Computed values

As2Se3 (C2/m), Nb on As's site, on the 4i site with 6 Se neighbours at a mean 2.68 Å | r2SCAN+rVV10 | shortest Nb–As separation, defect charge -2: 2.59 Å | Nb displacement from the ideal lattice site, charge state -2: 0.62 Å
Al3InAs4 (P-43m), Nb replacing In (Nb(In)), an ordered alloy | HSE06 | shortest Nb–As separation, defect charge +2: 2.48 Å | Nb displacement from the ideal lattice site, charge state +2: 0.03 Å | shortest Nb–As separation, defect charge +1: 2.52 Å | Nb displacement from the ideal lattice site, charge state +1: 0.02 Å | shortest Nb–As separation, defect charge 0: 2.55 Å | Nb displacement from the ideal lattice site, charge state 0: 0.01 Å